Calculated properties

When gaseous Zn(NCO)2 (name: bis(isocyanato)zinc) is calculated with binary-encounter-Bethe (BEB) theory on G0W0 levels//ωB97X-D3(BJ) (remark: not checked against measurements), the electron collisional ionisation rate coefficient in a Maxwellian plasma with kT_e = 2 eV is 1.4e-16 m³/s, the electron collisional ionisation rate coefficient in a Maxwellian plasma with kT_e = 3 eV is 1.4e-15 m³/s, the electron collisional ionisation rate coefficient in a Maxwellian plasma with kT_e = 5 eV is 1.1e-14 m³/s and the electron collisional ionisation rate coefficient in a Maxwellian plasma with kT_e = 10 eV is 6.4e-14 m³/s. We ran HSE06 on r2SCAN geometries on an H atom (neighbours Zn at 1.69 Å (which has 4 O), In at 1.83 Å (5 O); nearest O at 2.58 and 2.60 Å) at an O vacancy holding one H (charge -1; as H on metal; the missing O was bonded to 3 In and 1 Zn; nearest metals In at 2.1 Å, In at 2.1 Å, In at 2.4 Å, Zn at 2.4 Å and Zn at 3.0 Å) in amorphous InGaZnO$_{4}$ (remark: such values missed their lab check, which had only other elements; a learned potential made the glass; it may ionize in a larger cell; metals trap two of the electrons, and in HSE06 such forms are almost never as stable as charge +1) and found that its ²H quadrupole coupling constant C_Q is 0.050 MHz and its electric field gradient asymmetry parameter is 0.71. We ran r2SCAN on HSE06 geometries on Sc on Hf's site in HfO2 (Pca21) (charge +1, spin 1, about C1 symmetry, nucleus: Hf with 7 O at 2.09 to 2.22 Å, 2.14 Å from the atom with the most spin) (remark: a lower, rearranged state exists; the electron may be partly the host's own) and found that its site spin magnetisation (Voronoi-cell integration) is -0.014 electrons. When a Zn atom (bonded to 4 O; 3.95 Å from the defect) at an O vacancy (charge +2; the missing O was bonded to 2 Ga and 1 Zn; nearest metals Ga at 2.1 Å, Zn at 2.1 Å, Ga at 2.5 Å, Zn at 2.8 Å and Ga at 3.1 Å) in amorphous Ga-Zn oxide (Ga:Zn = 2:1) is calculated with HSE06 on r2SCAN geometries (remark: such values missed their lab check; a learned potential made the glass; includes a lasting rearrangement of the glass), the electric quadrupole interaction constant C_Q(⁶⁷Zn) is -20.0 MHz. We ran HSE on the Ga–N complex (Ga$_{\mathrm{Zr}}$–N$_{\mathrm{O}}$) in baddeleyite (zirconia) (charge -1, spin 1/2, on the O site with 3 Zr at a mean 2.09 Å, about C1 symmetry, nucleus: O with 3 Zr at 2.04 to 2.17 Å, 2.96 Å from the atom with the most spin) (remark: this charge is never the stable one) and found that its oxygen-17 hyperfine interaction tensor eigenvalue closest to zero is -1.47 MHz, its ¹⁷O A-tensor eigenvalue of intermediate magnitude is -1.75 MHz, its ¹⁷O HFC principal value A$_{ii}$ (greatest in magnitude) is -12.4 MHz and its A$_{iso}$^core(¹⁷O) is 2.87 MHz. We ran rev-vdW-DF2 on an ordered monolayer of the alcohol C18H38O (R-OH → RO* + ½ H2, R = octadecyl) on bare Rh(111) (4.02 molecules per nm², 1 per cell) (remark: this kind of calculation missed its lab check; such changes were mostly too negative) and found that its overlayer-induced change in work function ΔW is -2.04 eV. When the Ca–H complex (Ca$_{\mathrm{Ga}}$–H$_{\mathrm{i}}$) in beta-gallium oxide (charge +1, spin 1/2, on the Ga site with 6 O at a mean 2.00 Å, about C1 symmetry, nucleus: Ga with 6 O at 1.94 to 2.07 Å, 4.39 Å from the atom with the most spin) is calculated with PBEsol on HSE06 geometries, the ⁶⁹Ga quadrupolar coupling constant C$_{Q}$ is 12.4 MHz and the site spin magnetisation (Voronoi-cell integration) is 0.000 electrons. When B at the Li position in ferroelectric lithium tantalate (with the pure elements as reservoirs) is calculated with HSE (remark: not checked against measurements), the formation energy for E$_{F}$ in the middle of the band gap is 0.09 eV. When the band of the bend of CH bonded to two C and two Mo (mixed with the skeletal bend at CH bonded to two C and two Mo; bend of CH bonded to two C and Mo; the 5th highest in wavenumber of 5 such; one mode per cell) at the reacting site after the step C5H5* → C5H4* + H* (earlier: Cp is adsorbed alone) on bare Mo(110) (1.1 nm² cell) is calculated with GGA-PBEsol (remark: such values missed their lab check in r2SCAN+rVV10; the product may have lower forms), the harmonic normal-mode frequency is 797 cm-1. We ran transition-state theory on HSE06-D3(BJ)//r2SCAN+rVV10 with a ωB97M-V cluster correction on the reaction O-H* + AlMe3 → O-AlMe2* + CH4 (first ligand exchange) on trimethylsilylated α-cristobalite SiO$_{2}$(101), with 2.4 OSiMe3 and 2.4 OH per nm² (1.63 nm² cell) (remark: r2SCAN+rVV10 missed its lab check on barriers) and found that its log_10 r for barrier crossing from the gas phase (r in s⁻¹ per unoccupied site, p = 1 Torr, T = 100 °C) is 3.1, its log_10 r for barrier crossing from the gas phase (r in s⁻¹ per unoccupied site, p = 1 Torr, T = 200 °C) is 2.2, its log_10 r for barrier crossing from the gas phase (r in s⁻¹ per unoccupied site, p = 1 Torr, T = 300 °C) is 1.6, its log_10 r for barrier crossing from the gas phase (r in s⁻¹ per unoccupied site, p = 1 Torr, T = 400 °C) is 1.1, its log10 of the first-order rate constant in s⁻¹ for barrier crossing from the adsorbed state at 100 °C is 4.1 and its log10 of the first-order rate constant in s⁻¹ for barrier crossing from the adsorbed state at 200 °C is 5.6. We ran r2SCAN on r2SCAN+rVV10 geometries on a surface Ni atom (bonded to 4 Si, and to N of the adsorbate; 0.4 Å above the adsorbate-free surface's top heavy atom) beside intact adsorbed HfCp(NMe2)3 on NiSi(010) (clean surface, Pnma indexing, b = shortest axis) (coverage 0.44 per nm²) (remark: the thin slab distorts; the surface is metastable, as it has a lower form) and found that its ground-state Bader charge of Ni is -0.26 e and its Ni Bader charge (core-hole state, incl. hole charge) is 0.06 e. We ran HSE on an O vacancy with added S near the interface of amorphous HfO2 on amorphous In2O3 (0.0 Å into the amorphous HfO2 from interface 1) (remark: one site in one model; the defect moves or rebonds away from this site; its depth differs with its charge) and found that its M$_{tot}$ (spin) for charge state +4 is 0.00 Bohr magnetons, its nearest-neighbor distance of the S atom, to O, charge state +4 is 1.569 Å and its IAO-based partial atomic charge on S at total charge +4 is 0.98 e.